Simulation summary

At the CAM-B3LYP level, rhombohedral YBiO₃ [R3c] shows a volume of 17 Å³ per atom.